Simulation summary

Ga$_2$In$_2$P$_3$As (space group R3m), neutral phosphorus on the arsenic site (P$_{\mathrm{As}}$), 32 atoms per supercell, pure elements as reference by LDA (remark: doubtful: it includes the strain energy of another functional's geometry) -> defect formation enthalpy ΔH$_f$ -0.1 eV
double perovskite barium zinc tungstate, neutral missing oxygen atom (v$_{\mathrm{O}}$), 40 atoms per supercell, pure elements as reference by PBEsol -> defect formation enthalpy ΔH$_f$ 5.3 eV
CoF2 (space group P42/mnm), neutral Co vacancy, under -1.6% of biaxial strain in the (001) plane, 24-atom cell, F-rich by PBEsol -> defect formation enthalpy ΔH$_f$ -4.4 eV
MoW$_3$S$_8$ (space group P-6m2), neutral molybdenum on the tungsten site (Mo$_{\mathrm{W}}$) (site 1 of 2), 48 atoms per supercell, pure elements as reference by PET-OMat-S+D3(BJ) (machine-learned potential) -> defect formation enthalpy ΔH$_f$ -0.2 eV
ZnCa$_2$N$_2$ (space group I4/mmm), neutral interstitial hydrogen atom (H$_{\mathrm{i}}$), 25 atoms per supercell, pure elements as reference by PBEsol -> defect formation enthalpy ΔH$_f$ 0.1 eV
kieserite-type MgH$_2$SeO$_5$, neutral magnesium on the selenium site (Mg$_{\mathrm{Se}}$), 36 atoms per supercell, pure elements as reference by r2SCAN (remark: doubtful: it includes the strain energy of another functional's geometry) -> defect formation enthalpy ΔH$_f$ 3.3 eV
Hf$_4$CN$_3$ (space group Pm-3m), neutral missing hafnium atom (v$_{\mathrm{Hf}}$) (next to 6 N), 32 atoms per supercell, pure elements as reference by r2SCAN (remark: doubtful: it includes the strain energy of another functional's geometry) -> defect formation enthalpy ΔH$_f$ 2.3 eV
Ge$_3$STe$_2$ (space group Cm), neutral missing tellurium atom (v$_{\mathrm{Te}}$) (site 2 of 2), 24 atoms per supercell, pure elements as reference by SCAN (remark: doubtful: it includes the strain energy of another functional's geometry) -> defect formation enthalpy ΔH$_f$ 2.1 eV
W$_5$HfN$_6$ (space group P-31m), neutral missing tungsten atom (v$_{\mathrm{W}}$) (site 3 of 3), 36 atoms per supercell, pure elements as reference by PET-OMAD-S (machine-learned potential) -> defect formation enthalpy ΔH$_f$ -0.5 eV
Ni$_5$PtMn$_2$ (space group P4/mmm), neutral missing platinum atom (v$_{\mathrm{Pt}}$), 32 atoms per supercell, pure elements as reference by r2SCAN+rVV10 (remark: doubtful: it includes the strain energy of another functional's geometry) -> defect formation enthalpy ΔH$_f$ 2.6 eV
CSi3 (space group P3m1), neutral Si vacancy (next to 3 C), 36-atom cell, Si-rich by r2SCAN -> defect formation enthalpy ΔH$_f$ -0.4 eV
MoWSe$_2$S$_2$ (space group P3m1), neutral missing tungsten atom (v$_{\mathrm{W}}$) (next to 6 S), 36 atoms per supercell, pure elements as reference by rVV10 -> defect formation enthalpy ΔH$_f$ 4.8 eV
NiCoTiSi$_6$ (space group P3m1), neutral nickel on the cobalt site (Ni$_{\mathrm{Co}}$), 36 atoms per supercell, pure elements as reference by rSCAN (remark: doubtful: it includes the strain energy of another functional's geometry) -> defect formation enthalpy ΔH$_f$ 0.2 eV
spinel iron chromite, neutral missing chromium atom (v$_{\mathrm{Cr}}$), 28 atoms per supercell, pure elements as reference by revPBE (remark: doubtful: it includes the strain energy of another functional's geometry) -> defect formation enthalpy ΔH$_f$ 0.9 eV
SnHfSr$_2$O$_6$ (space group I4/m), neutral missing strontium atom (v$_{\mathrm{Sr}}$), 30 atoms per supercell, pure elements as reference by PBEsol -> defect formation enthalpy ΔH$_f$ 9.3 eV
Ti$_2$CN (space group R-3m), neutral missing carbon atom (v$_{\mathrm{C}}$), 32 atoms per supercell, pure elements as reference by PET-OMAD-S (machine-learned potential) -> defect formation enthalpy ΔH$_f$ 1.2 eV